Crystal	Space group	Case	Method	Result
3R-MoSe2	R3m	-0.75% biaxial strain in the (0001) plane	PBE+D3(BJ)	lowest ω_opt(Γ) (< 0 if imaginary) 169.1 cm⁻¹
AuYO2	P63/mmc	+3% biaxial strain in the (0001) plane	PBE	lowest ω_opt(Γ) (< 0 if imaginary) 23.91 cm⁻¹; average ε_∞ 5.248; directionally averaged long-wavelength refractive index 2.291; optical anisotropy Δn (n_e − n_o) -0.061
hafnium germanate (HfGeO4)	Pmmn	-	PBE	lowest ω_opt(Γ) (< 0 if imaginary) -123.6 cm⁻¹
ordered Hf0.5Zr0.5SnO4	P2	-	MACE-MPA-0 (machine-learned potential)	lowest ω_opt(Γ) (< 0 if imaginary) 107.8 cm⁻¹